First-principles data

Within r²SCAN+U ΔSCF, scaled to measurement, gamma-yttrium pyrosilicate (P2$_{1}$/c, No. 14) is found to have an estimated position of the lowest-energy 4f–5d absorption of trivalent cerium of 3.68 eV.